Computed values

According to r2SCAN+U+rVV10, Cu3NiCl8 in C2/m, no. 12 has a number of electrons in occupied 3d states per Cu atom of 9.3, a centroid of the occupied Cu 3d PDOS (E_VBM = 0) of -3.69 eV, a number of electrons in occupied 3d states per Ni atom of 8.3, a centroid of the occupied Ni 3d PDOS (E_VBM = 0) of -3.34 eV, a number of electrons in occupied 3p states per Cl atom of 5.5 and a centroid of the occupied Cl 3p PDOS (E_VBM = 0) of -2.53 eV.
According to r2SCAN, ordered Mg3In1.5Al0.5 in P-3m1, no. 164 has a number of electrons in occupied 5s states per In atom of 1.5, an occupied In 5s band center relative to the Fermi level of -5.13 eV, a number of electrons in occupied 5p states per In atom of 2.6, an occupied In 5p band center relative to the Fermi level of -3.15 eV, a number of electrons in occupied 3p states per Al atom of 2.6 and an occupied Al 3p band center relative to the Fermi level of -2.98 eV.
At the r2SCAN+rVV10 level, TlCuAsSe3 in P21/m shows a number of electrons in occupied 6s states per Tl atom of 1.9, an occupied Tl 6s band center relative to the Fermi level of -4.65 eV, a number of electrons in occupied 6p states per Tl atom of 1.1, a number of electrons in occupied 3d states per Cu atom of 9.6, an occupied Cu 3d band center relative to the Fermi level of -2.47 eV and a number of electrons in occupied 4s states per As atom of 1.9.
At the r2SCAN level, Y2Ni5Zn5 in Pmmm shows a number of electrons in occupied 4d states per Y atom of 2.4, an occupied Y 4d band center relative to the Fermi level of -2.66 eV, a number of electrons in occupied 3d states per Ni atom of 9.0, an occupied Ni 3d band center relative to the Fermi level of -1.81 eV, a number of electrons in occupied 3d states per Zn atom of 9.9 and an occupied Zn 3d band center relative to the Fermi level of -7.55 eV.
At the r2SCAN+rVV10 level, In2(O2)F6 in Fmmm, no. 69 shows a number of electrons in occupied 5s states per In atom of 0.4, a centroid of the occupied In 5s PDOS (E_VBM = 0) of -6.57 eV, a number of electrons in occupied 5p states per In atom of 0.5, a centroid of the occupied In 5p PDOS (E_VBM = 0) of -4.86 eV, a number of electrons in occupied 2p states per O atom of 3.7 and a centroid of the occupied O 2p PDOS (E_VBM = 0) of -4.49 eV.
At the r2SCAN+U level, Cu2InRuO6 in C2/c, no. 15 shows a number of electrons in occupied 4d states per Ru atom of 5.5, a centroid of the occupied Ru 4d PDOS (E_VBM = 0) of -4.54 eV, a number of electrons in occupied 2p states per O atom of 4.9 and a centroid of the occupied O 2p PDOS (E_VBM = 0) of -3.66 eV.
According to r2SCAN, CeTl2Sn in P4/mmm has a number of electrons in occupied 5d states per Ce atom of 2.3, an occupied Ce 5d band center relative to the Fermi level of -2.39 eV, a number of electrons in occupied 4f states per Ce atom of 1.2, an occupied Ce 4f band center relative to the Fermi level of -0.50 eV, a number of electrons in occupied 6s states per Tl atom of 1.4 and an occupied Tl 6s band center relative to the Fermi level of -6.30 eV.
According to r2SCAN+rVV10, BaPu2Se4 in Cmcm, no. 63 has a number of electrons in occupied 5p states per Ba atom of 6.0, a centroid of the occupied Ba 5p PDOS (E_VBM = 0) of -12.98 eV, a number of electrons in occupied 6d states per Pu atom of 2.0, a number of electrons in occupied 5f states per Pu atom of 5.3, a centroid of the occupied Pu 5f PDOS (E_VBM = 0) of -0.63 eV and a number of electrons in occupied 4p states per Se atom of 4.7.
At the r2SCAN level, Sc2Ru5SnB2 in P4/mbm, no. 127 shows a number of electrons in occupied 5p states per Sn atom of 2.7, an occupied Sn 5p band center relative to the Fermi level of -3.69 eV, a number of electrons in occupied 2p states per B atom of 2.4 and an occupied B 2p band center relative to the Fermi level of -3.84 eV.
According to r2SCAN, HfIr6Ga5 in Immm, no. 71 has a number of electrons in occupied 5d states per Hf atom of 3.0, an occupied Hf 5d band center relative to the Fermi level of -4.06 eV, a number of electrons in occupied 5d states per Ir atom of 8.1, an occupied Ir 5d band center relative to the Fermi level of -3.24 eV, a number of electrons in occupied 4s states per Ga atom of 1.0 and an occupied Ga 4s band center relative to the Fermi level of -8.30 eV.
At the r2SCAN level, SrAgAs in P6_3/mmc, no. 194 shows a number of electrons in occupied 4d states per Ag atom of 9.9, a centroid of the occupied Ag 4d PDOS (E_VBM = 0) of -5.46 eV, a number of electrons in occupied 4s states per As atom of 1.8, a centroid of the occupied As 4s PDOS (E_VBM = 0) of -11.21 eV, a number of electrons in occupied 4p states per As atom of 4.7 and a centroid of the occupied As 4p PDOS (E_VBM = 0) of -2.76 eV.
At the r2SCAN level, NbIrIn in P-62m shows a number of electrons in occupied 4d states per Nb atom of 4.2, an occupied Nb 4d band center relative to the Fermi level of -2.68 eV, a number of electrons in occupied 5d states per Ir atom of 7.9, an occupied Ir 5d band center relative to the Fermi level of -3.31 eV, a number of electrons in occupied 5s states per In atom of 1.0 and an occupied In 5s band center relative to the Fermi level of -7.19 eV.
At the r2SCAN level, Sr2Zn2Ge in C2/m, no. 12 shows a number of electrons in occupied 3d states per Zn atom of 10, an occupied Zn 3d band center relative to the Fermi level of -7.38 eV, a number of electrons in occupied 4s states per Ge atom of 1.7, an occupied Ge 4s band center relative to the Fermi level of -8.22 eV, a number of electrons in occupied 4p states per Ge atom of 4.3 and an occupied Ge 4p band center relative to the Fermi level of -1.96 eV.
According to r2SCAN, TiV2Ga3 in Cmmm, no. 65 has a number of electrons in occupied 3d states per Ti atom of 3.0, an occupied Ti 3d band center relative to the Fermi level of -1.78 eV, a number of electrons in occupied 3d states per V atom of 3.9, an occupied V 3d band center relative to the Fermi level of -1.86 eV, a number of electrons in occupied 4s states per Ga atom of 1.1 and an occupied Ga 4s band center relative to the Fermi level of -7.37 eV.
According to r2SCAN+rVV10, Rb3KU2Te6 in C2/m, no. 12 has a number of electrons in occupied 4p states per Rb atom of 6.0, a centroid of the occupied Rb 4p PDOS (E_VBM = 0) of -11.35 eV, a number of electrons in occupied 3p states per K atom of 6.0, a centroid of the occupied K 3p PDOS (E_VBM = 0) of -13.49 eV, a number of electrons in occupied 6d states per U atom of 2.4 and a number of electrons in occupied 5f states per U atom of 2.9.
At the r2SCAN+rVV10 level, C16H12N2OS in P-1 shows a number of electrons in occupied 2p states per C atom of 2.7, a centroid of the occupied C 2p PDOS (E_VBM = 0) of -5.18 eV, a number of electrons in occupied 1s states per H atom of 0.7, a centroid of the occupied H 1s PDOS (E_VBM = 0) of -6.17 eV, a number of electrons in occupied 2p states per O atom of 4.7 and a centroid of the occupied O 2p PDOS (E_VBM = 0) of -3.19 eV.
According to r2SCAN+rVV10, La3Bi2Sb in Immm, no. 71 has a number of electrons in occupied 5d states per La atom of 1.9, a number of electrons in occupied 4f states per La atom of 0.2, an occupied La 4f band center relative to the Fermi level of -1.15 eV, a number of electrons in occupied 6s states per Bi atom of 1.6, an occupied Bi 6s band center relative to the Fermi level of -10.17 eV and a number of electrons in occupied 6p states per Bi atom of 3.7.
At the r2SCAN level, CaGa2SiO6 in C2/c, no. 15 shows a number of electrons in occupied 4s states per Ga atom of 0.5, a centroid of the occupied Ga 4s PDOS (E_VBM = 0) of -5.80 eV, a number of electrons in occupied 4p states per Ga atom of 0.8, a centroid of the occupied Ga 4p PDOS (E_VBM = 0) of -3.47 eV, a number of electrons in occupied 3p states per Si atom of 0.9 and a centroid of the occupied Si 3p PDOS (E_VBM = 0) of -4.36 eV.
At the r2SCAN level, Ti3Rh2In3 in P-62m, no. 189 shows a number of electrons in occupied 3d states per Ti atom of 2.8, an occupied Ti 3d band center relative to the Fermi level of -2.09 eV, a number of electrons in occupied 4d states per Rh atom of 8.3, an occupied Rh 4d band center relative to the Fermi level of -3.25 eV, a number of electrons in occupied 5s states per In atom of 1.1 and an occupied In 5s band center relative to the Fermi level of -6.33 eV.
According to r2SCAN, TiRuRhZn in F-43m, no. 216 has a number of electrons in occupied 3d states per Ti atom of 2.8, an occupied Ti 3d band center relative to the Fermi level of -2.18 eV, a number of electrons in occupied 4d states per Ru atom of 7.6, an occupied Ru 4d band center relative to the Fermi level of -1.88 eV, a number of electrons in occupied 4d states per Rh atom of 8.4 and an occupied Rh 4d band center relative to the Fermi level of -2.58 eV.
At the r2SCAN level, Ba2IrPdIn4 in Amm2, no. 38 shows a number of electrons in occupied 5s states per In atom of 1.3, an occupied In 5s band center relative to the Fermi level of -5.56 eV, a number of electrons in occupied 5p states per In atom of 2.3 and an occupied In 5p band center relative to the Fermi level of -2.60 eV.
According to r2SCAN, La2Ni4Ge3As in P4mm, no. 99 has a number of electrons in occupied 4s states per Ge atom of 1.4, an occupied Ge 4s band center relative to the Fermi level of -9.02 eV, a number of electrons in occupied 4p states per Ge atom of 3.0, an occupied Ge 4p band center relative to the Fermi level of -3.24 eV, a number of electrons in occupied 4s states per As atom of 1.5 and an occupied As 4s band center relative to the Fermi level of -11.78 eV.
At the r2SCAN+rVV10 level, KZnAs in P63/mmc shows a number of electrons in occupied 3p states per K atom of 6.0, a centroid of the occupied K 3p PDOS (E_VBM = 0) of -14.46 eV, a number of electrons in occupied 3d states per Zn atom of 10, a centroid of the occupied Zn 3d PDOS (E_VBM = 0) of -7.15 eV, a number of electrons in occupied 4s states per As atom of 1.8 and a centroid of the occupied As 4s PDOS (E_VBM = 0) of -10.50 eV.
According to r2SCAN, LaRhGa in P4/nmm, no. 129 has a number of electrons in occupied 5d states per La atom of 2.1, an occupied La 5d band center relative to the Fermi level of -1.96 eV, a number of electrons in occupied 4f states per La atom of 0.2, an occupied La 4f band center relative to the Fermi level of -1.77 eV, a number of electrons in occupied 4d states per Rh atom of 8.3 and an occupied Rh 4d band center relative to the Fermi level of -2.65 eV.
According to r2SCAN+U, CeI2Br in P2_1/m, no. 11 has a number of electrons in occupied 5d states per Ce atom of 1.7, a number of electrons in occupied 4f states per Ce atom of 1.2, a centroid of the occupied Ce 4f PDOS (E_VBM = 0) of -0.38 eV, a number of electrons in occupied 5p states per I atom of 5.3, a centroid of the occupied I 5p PDOS (E_VBM = 0) of -1.58 eV and a number of electrons in occupied 4p states per Br atom of 5.3.
According to r2SCAN, Pb2Ti4O9F2 in C2/m, no. 12 has a number of electrons in occupied 2p states per O atom of 4.9, a centroid of the occupied O 2p PDOS (E_VBM = 0) of -2.43 eV, a number of electrons in occupied 2p states per F atom of 5.6 and a centroid of the occupied F 2p PDOS (E_VBM = 0) of -3.63 eV.
At the r2SCAN+rVV10 level, Ba2SeCl2 in P-3m1, no. 164 shows a number of electrons in occupied 5p states per Ba atom of 6.0, a centroid of the occupied Ba 5p PDOS (E_VBM = 0) of -11.63 eV, a number of electrons in occupied 4p states per Se atom of 5.5, a centroid of the occupied Se 4p PDOS (E_VBM = 0) of -0.20 eV, a number of electrons in occupied 3p states per Cl atom of 5.8 and a centroid of the occupied Cl 3p PDOS (E_VBM = 0) of -2.58 eV.
At the r2SCAN level, NaBiP2S6 in P1 shows a number of electrons in occupied 6s states per Bi atom of 2.0, a centroid of the occupied Bi 6s PDOS (E_VBM = 0) of -9.93 eV, a number of electrons in occupied 6p states per Bi atom of 2.1, a number of electrons in occupied 3p states per P atom of 2.9, a number of electrons in occupied 3p states per S atom of 4.6 and a centroid of the occupied S 3p PDOS (E_VBM = 0) of -2.14 eV.
According to r2SCAN+rVV10, K2CeAcSe4 in P2/m, no. 10 has a number of electrons in occupied 3p states per K atom of 6.0, a centroid of the occupied K 3p PDOS (E_VBM = 0) of -14.19 eV, a number of electrons in occupied 5d states per Ce atom of 1.7, a number of electrons in occupied 4f states per Ce atom of 1.2, a centroid of the occupied Ce 4f PDOS (E_VBM = 0) of -0.21 eV and a number of electrons in occupied 6d states per Ac atom of 1.8.
According to r2SCAN, Ba3CaRhO6 in R-3c has a number of electrons in occupied 5p states per Ba atom of 5.8, a centroid of the occupied Ba 5p PDOS (E_VBM = 0) of -11.62 eV, a number of electrons in occupied 4d states per Rh atom of 7.0, a centroid of the occupied Rh 4d PDOS (E_VBM = 0) of -3.24 eV, a number of electrons in occupied 2p states per O atom of 5.2 and a centroid of the occupied O 2p PDOS (E_VBM = 0) of -2.54 eV.
According to r2SCAN, Rb3K2AtO6 in C2/m, no. 12 has a number of electrons in occupied 2p states per O atom of 5.1 and a centroid of the occupied O 2p PDOS (E_VBM = 0) of -1.19 eV.
According to r2SCAN+U, Rb4PbCu3F12 in Im-3m has a number of electrons in occupied 4p states per Rb atom of 6.0, a centroid of the occupied Rb 4p PDOS (E_VBM = 0) of -9.02 eV, a number of electrons in occupied 6s states per Pb atom of 1.8, a centroid of the occupied Pb 6s PDOS (E_VBM = 0) of -5.51 eV, a number of electrons in occupied 6p states per Pb atom of 0.7 and a centroid of the occupied Pb 6p PDOS (E_VBM = 0) of -5.55 eV.